First-principles data

crystal & space group & method & result & measured \\
\hline
RbSrVSe4 & P21/m & r2SCAN+rVV10 shifted to the HSE06 gap & principal refractive index at 589 nm (axis inclined 44° to c) 2.78; index of refraction at 589 nm along a principal axis tilted 25° from a 3.11; refractive index along the b axis at 589 nm 3.36 & - \\
CaBi$_6$V$_4$O$_{20}$ & P$\bar{1}$ & r2SCAN shifted to the HSE06 gap & refractive index for 589 nm light polarised at an angle of 35° to the b-axis 2.25; refractive index for 589 nm light polarised at an angle of 55° to the b-axis 2.32; index of refraction at 589 nm along a principal axis tilted 29° from a 2.33 & - \\
RaNiO2 & Cmcm & r2SCAN+U shifted to the HSE06 gap & n$_a$(589 nm) 2.18; refractive index along the b axis at 589 nm 2.11; refractive index along the c axis at 589 nm 2.38 & - \\
ZnTe & P-3m1 & r2SCAN shifted to the HSE06 gap+SOC & ordinary refractive index at 589 nm 3.11; refractive index along the c axis at 589 nm 2.90 & ZnTe (F-43m): refractive index 2.7 (n_infinity, electronic long-wavelength limit); ZnTe (zincblende, F-43m): refractive index 2.72 (at 2870 nm) \\
Cs$_2$KBO$_3$ & C2 & r2SCAN shifted to the HSE06 gap & principal refractive index at 589 nm (axis inclined 35° to c) 1.67; index of refraction at 589 nm along a principal axis tilted 23° from a 1.69; refractive index along the b axis at 589 nm 1.69 & - \\
Nb$_4$Ir$_5$Sb$_5$ & I$\bar{4}$ & r2SCAN shifted to the HSE06 gap & ordinary refractive index at 589 nm 5.15; refractive index along the c axis at 589 nm 5.12 & - \\
Tl$_3$Ac$_2$BiS$_6$ & C2/m & r2SCAN shifted to the HSE06 gap+SOC & refractive index along the b axis at 589 nm 3.52; index of refraction at 589 nm along a principal axis tilted 47° from a 3.58; principal refractive index at 589 nm (axis inclined 29° to c) 3.75 & - \\
CH5MnO4P & Pnma & r2SCAN+rVV10 shifted to the HSE06 gap & n$_a$(589 nm) 1.58; refractive index along the b axis at 589 nm 1.59; refractive index along the c axis at 589 nm 1.60 & - \\
CaIrVO6 & C2/c & r2SCAN shifted to the HSE06 gap & principal refractive index at 589 nm (axis inclined 8° to c) 2.57; index of refraction at 589 nm along a principal axis tilted 17° from a 3.73; refractive index for 589 nm light polarised at an angle of 14° to the b-axis 3.99 & - \\
Rb2LaPuTe4 & P2/m & r2SCAN+rVV10 shifted to the HSE06 gap & index of refraction at 589 nm almost perpendicular to the ab-plane 2.38; refractive index along the b axis at 589 nm 2.70; index of refraction at 589 nm along a principal axis tilted 3° from a 2.71 & - \\
Gd(SeO3)Cl & Pnma & r2SCAN shifted to the HSE06 gap & n$_a$(589 nm) 1.75; refractive index along the b axis at 589 nm 1.79; refractive index along the c axis at 589 nm 1.85 & - \\
CoV5O12 & P1 & r2SCAN+U shifted to the HSE06 gap & refractive index for 589 nm light polarised at an angle of 39° to the b-axis 1.48; principal refractive index at 589 nm (axis inclined 44° to c) 1.65; index of refraction at 589 nm along a principal axis tilted 33° from a 1.89 & - \\
GeAtBr & P3m1 & r2SCAN shifted to the HSE06 gap+SOC & ordinary refractive index at 589 nm 3.75; refractive index along the c axis at 589 nm 3.09 & - \\
Ag$_2$ScF$_5$ & Pnma & r2SCAN shifted to the HSE06 gap & n$_a$(589 nm) 1.70; refractive index along the b axis at 589 nm 1.70; refractive index along the c axis at 589 nm 1.71 & - \\
Li2NpBr6 & P-31c & r2SCAN+rVV10 shifted to the HSE06 gap & ordinary refractive index at 589 nm 1.97; refractive index along the c axis at 589 nm 1.92 & - \\
RbInI$_2$ & R$\bar{3}$m & r2SCAN+rVV10 shifted to the HSE06 gap & ordinary refractive index at 589 nm 2.18; refractive index along the c axis at 589 nm 2.15 & - \\
LiCaCeCl$_6$ & P$\bar{3}$1c & r2SCAN+U shifted to the HSE06 gap & ordinary refractive index at 589 nm 1.67; refractive index along the c axis at 589 nm 1.65 & - \\
CsBiMn$_2$Br$_8$ & R32 & r2SCAN+U+rVV10 shifted to the HSE06 gap & ordinary refractive index at 589 nm 2.04; refractive index along the c axis at 589 nm 2.16 & - \\
La(SH)$_3$ & P6$_3$/m & r2SCAN shifted to the HSE06 gap & ordinary refractive index at 589 nm 2.17; refractive index along the c axis at 589 nm 2.20 & - \\
C$_7$H$_8$N$_2$OS$_2$ & P$\bar{1}$ & r2SCAN+rVV10 shifted to the HSE06 gap & index of refraction at 589 nm along a principal axis tilted 29° from a 1.61; refractive index for 589 nm light polarised at an angle of 45° to the b-axis 2.01; principal refractive index at 589 nm (axis inclined 36° to c) 2.95 & - \\
Rb$_3$Na$_2$PuF$_9$ & P$\bar{3}$m1 & r2SCAN shifted to the HSE06 gap & ordinary refractive index at 589 nm 1.44; refractive index along the c axis at 589 nm 1.46 & - \\
Cs$_3$LaTm$_2$Se$_6$ & C2/m & r2SCAN+rVV10 shifted to the HSE06 gap & refractive index at 589 nm normal to the ab plane 2.34; refractive index along the b axis at 589 nm 2.43; n$_a$(589 nm) 2.44 & - \\
C$_9$H$_{10}$ClF$_2$NPd & P$\bar{1}$ & r2SCAN+rVV10 shifted to the HSE06 gap & principal refractive index at 589 nm (axis inclined 51° to c) 1.61; refractive index for 589 nm light polarised at an angle of 17° to the b-axis 1.90; index of refraction at 589 nm along a principal axis tilted 41° from a 1.98 & - \\
Yb(IO$_3$)$_3$·2H$_2$O & P$\bar{1}$ & r2SCAN+rVV10 shifted to the HSE06 gap & refractive index for 589 nm light polarised at an angle of 13° to the b-axis 1.81; index of refraction at 589 nm along a principal axis tilted 41° from a 1.83; principal refractive index at 589 nm (axis inclined 9° to c) 1.86 & - \\